* Tl2IrBr5 (P4/mmm): revTPSS (remark: doubtful: it includes the strain energy of another functional's geometry) ΔE_f -0.5 eV per atom
* MoZr4N3 (P63/mmc, hexagonal): r²SCAN ΔE_f -1.4 eV per atom
* LiGe2 (R-3m, rhombohedral): RPA@r2SCAN (remark: doubtful: it includes the strain energy of another functional's geometry) ΔE_f -0.1 eV per atom
* Ir4Co4RhHf3 (P2/m, monoclinic): HSE (remark: doubtful: it includes the strain energy of another functional's geometry) ΔE_f -0.7 eV per atom